Calculated properties

crystal	symmetry	system	theory	remark	result
m-HfO2	-	Nb-for-Hf substitution	r²SCAN with HSE06 band edges	less sure for a partly filled d or f shell; a charge may not be stable; the host's gap may be too narrow; this method missed its lab check	transition level ε(2-/-) measured from the VBM 5.66 eV; transition level ε(2-/-) measured down from the CBM 0.03 eV
4H-SiC	P63mc	F-for-C substitution, Wyckoff 2b site, 4-fold coordinated by Si, mean neighbour distance 1.88 Å	r²SCAN with HSE06 band edges	an unsure finite-size correction; a charge may not be stable; the host's gap may be too narrow	transition level ε(2+/3+) measured from the VBM 1.26 eV; transition level ε(2+/3+) measured down from the CBM 1.87 eV